SrCu₄Sn₂ (space group I4/mcm), (101) surface plane, 14.0 Å film by GGA-PBEsol -> surface energy σ 1.03 J/m2
Ni₅GeSi (space group P4/mmm) by mBEEF -> DOS within ~0.4 eV of EF 0.451 states/eV per atom